Simulation summary

Calculations on the tetragonal Ga2AgPt2 (100) surface (#127) (film 7.4 angstroms in thickness) with r2SCAN+SOC yield a density of states within about 0.2 eV of the Fermi energy of 0.324 states/eV per atom. With PBEsol+SOC, we obtain for the cubic GaFeMn2 (110) surface (#216) (film 4.0 angstroms in thickness) a density of states within about 0.2 eV of the Fermi energy of 1.422 states/eV per atom, a highest spin moment of any atom of 2.920 Bohr magnetons and a maximum absolute local orbital moment of 0.053 Bohr magnetons.